DFT results

Crystal & Case & Functional & Distance from N to Hf (the nearest Hf) [Å] & Stretching force constant between N and Hf (the nearest Hf) [eV/Å²] & Distance from N to Hf (the 2nd nearest Hf) [Å] & Stretching force constant between N and Hf (the 2nd nearest Hf) [eV/Å²] & Distance from N to Hf (the 3rd nearest Hf) [Å] & Stretching force constant between N and Hf (the 3rd nearest Hf) [eV/Å²] \\
\hline
monoclinic HfO$_2$ & N-for-O substitution, -1 charged defect at the triply coordinated oxygen position & PBEsol & 1.98 & 13.0 & 2.00 & 11.1 & 2.06 & 7.8 \\